DFT results

At the r2SCAN level, Sr2LaPd (Cmcm) shows a nearest neighbours (La–Pd) of 2.82 Å and a nearest neighbours (Sr–Pd) of 3.28 Å.
According to r2SCAN, Ca2SnO4 (P4_2/ncm) has a nearest neighbours (Sn–O) of 2.02 Å and a nearest neighbours (Ca–O) of 2.22 Å.
At the r2SCAN level, CdZnS2 (R3m) shows a nearest neighbours (Zn–S) of 2.32 Å and a nearest neighbours (Cd–S) of 2.50 Å.
At the r2SCAN+rVV10 level, (NH4)4(HTeOF3)(HTeSO5F3)(SO4) (P1) shows a nearest neighbours (H–O) of 0.99 Å, a nearest neighbours (N–H) of 1.02 Å, a nearest neighbours (S–O) of 1.46 Å, a nearest neighbours (H–F) of 1.89 Å, a nearest neighbours (Te–F) of 1.90 Å and a nearest neighbours (Te–O) of 1.90 Å.
At the r2SCAN level, K2CuZnF6 (P4/mmm) shows a nearest neighbours (Cu–F) of 1.97 Å, a nearest neighbours (Zn–F) of 2.02 Å and a nearest neighbours (K–F) of 2.82 Å.
According to r2SCAN+U, BaCoNb2O8 (P-1) has a nearest neighbours (Nb–O) of 1.77 Å, a nearest neighbours (Co–O) of 1.83 Å and a nearest neighbours (Ba–O) of 2.68 Å.
According to r2SCAN+rVV10, CaAl2Cl8 (I41/acd) has a nearest neighbours (Al–Cl) of 2.13 Å and a nearest neighbours (Ca–Cl) of 2.77 Å.
At the r2SCAN level, CoRh2 (P-3m1) shows a nearest neighbours (Co–Rh) of 2.56 Å.